{"compound": "V6CrMn2", "space_group": "C2/m, No. 12", "method": "r2SCAN meta-GGA", "mean Bader basin volume V_Bader of V [Å^3]": 12.1, "mean Bader basin volume V_Bader of Cr [Å^3]": 13.3, "mean Bader basin volume V_Bader of Mn [Å^3]": 14.7}
{"compound": "La2NiC4", "space_group": "Ibam", "method": "r2SCAN meta-GGA", "mean Bader basin volume V_Bader of La [Å^3]": 20.7, "mean Bader basin volume V_Bader of Ni [Å^3]": 12.3, "mean Bader basin volume V_Bader of C [Å^3]": 13.3}
{"compound": "K4CaU3O12", "space_group": "Im-3m, No. 229", "method": "r2SCAN meta-GGA", "mean Bader basin volume V_Bader of K [Å^3]": 18.7, "mean Bader basin volume V_Bader of Ca [Å^3]": 12.0, "mean Bader basin volume V_Bader of U [Å^3]": 14.1, "mean Bader basin volume V_Bader of O [Å^3]": 15.7}
{"compound": "C20H14O2", "space_group": "P-1, No. 2", "method": "r2SCAN+rVV10", "mean Bader basin volume V_Bader of C [Å^3]": 10.5, "mean Bader basin volume V_Bader of H [Å^3]": 6.3, "mean Bader basin volume V_Bader of O [Å^3]": 17.7}
{"compound": "Ag6Zn5In", "space_group": "Cmmm, No. 65", "method": "r2SCAN meta-GGA", "mean Bader basin volume V_Bader of Ag [Å^3]": 18.1, "mean Bader basin volume V_Bader of Zn [Å^3]": 13.6, "mean Bader basin volume V_Bader of In [Å^3]": 18.2}
{"compound": "Ti2Ni9In", "space_group": "P4/mmm, No. 123", "method": "r2SCAN meta-GGA", "mean Bader basin volume V_Bader of Ti [Å^3]": 8.8, "mean Bader basin volume V_Bader of Ni [Å^3]": 12.2, "mean Bader basin volume V_Bader of In [Å^3]": 13.9}
{"compound": "Ni4Cu7Zn", "space_group": "P-1, No. 2", "method": "r2SCAN meta-GGA", "mean Bader basin volume V_Bader of Ni [Å^3]": 11.3, "mean Bader basin volume V_Bader of Cu [Å^3]": 11.1, "mean Bader basin volume V_Bader of Zn [Å^3]": 10.9}
{"compound": "La3AsS5Br2", "space_group": "Cc, No. 9", "method": "r2SCAN+rVV10", "mean Bader basin volume V_Bader of La [Å^3]": 20.8, "mean Bader basin volume V_Bader of As [Å^3]": 18.5, "mean Bader basin volume V_Bader of S [Å^3]": 26.9, "mean Bader basin volume V_Bader of Br [Å^3]": 33.4}
{"compound": "NaBaNbSe4", "space_group": "P21/m, No. 11", "method": "r2SCAN+rVV10", "mean Bader basin volume V_Bader of Na [Å^3]": 10.4, "mean Bader basin volume V_Bader of Ba [Å^3]": 27.9, "mean Bader basin volume V_Bader of Nb [Å^3]": 15.4, "mean Bader basin volume V_Bader of Se [Å^3]": 39.0}
{"compound": "Tm4O4(BO3)Cl", "space_group": "P21/c", "method": "r2SCAN meta-GGA", "mean Bader basin volume V_Bader of Tm [Å^3]": 12.5, "mean Bader basin volume V_Bader of B [Å^3]": 1.5, "mean Bader basin volume V_Bader of O [Å^3]": 13.6, "mean Bader basin volume V_Bader of Cl [Å^3]": 26.3}
{"compound": "CH4N6", "space_group": "P21/c", "method": "r2SCAN+rVV10", "mean Bader basin volume V_Bader of C [Å^3]": 5.1, "mean Bader basin volume V_Bader of H [Å^3]": 2.9, "mean Bader basin volume V_Bader of N [Å^3]": 13.6}
{"compound": "TiIrPtZn", "space_group": "I-4m2, No. 119", "method": "r2SCAN meta-GGA", "mean Bader basin volume V_Bader of Ti [Å^3]": 8.7, "mean Bader basin volume V_Bader of Ir [Å^3]": 19.2, "mean Bader basin volume V_Bader of Pt [Å^3]": 19.0, "mean Bader basin volume V_Bader of Zn [Å^3]": 10.6}
{"compound": "AlAmTaO5", "space_group": "C2/c", "method": "r2SCAN meta-GGA", "mean Bader basin volume V_Bader of Al [Å^3]": 3.6, "mean Bader basin volume V_Bader of Am [Å^3]": 20.6, "mean Bader basin volume V_Bader of Ta [Å^3]": 9.1, "mean Bader basin volume V_Bader of O [Å^3]": 14.7}
{"compound": "Sr3V2H2O5", "space_group": "Immm", "method": "r2SCAN meta-GGA", "mean Bader basin volume V_Bader of Sr [Å^3]": 16.0, "mean Bader basin volume V_Bader of V [Å^3]": 8.4, "mean Bader basin volume V_Bader of O [Å^3]": 13.6, "mean Bader basin volume V_Bader of H [Å^3]": 7.2}
{"compound": "RuZn3", "space_group": "I4/mmm, No. 139", "method": "r2SCAN meta-GGA", "mean Bader basin volume V_Bader of Ru [Å^3]": 17.4, "mean Bader basin volume V_Bader of Zn [Å^3]": 12.2}
{"compound": "LaCrIrO6", "space_group": "P-31c, No. 163", "method": "r2SCAN+U", "mean Bader basin volume V_Bader of La [Å^3]": 19.2, "mean Bader basin volume V_Bader of Cr [Å^3]": 7.3, "mean Bader basin volume V_Bader of Ir [Å^3]": 10.9, "mean Bader basin volume V_Bader of O [Å^3]": 13.5}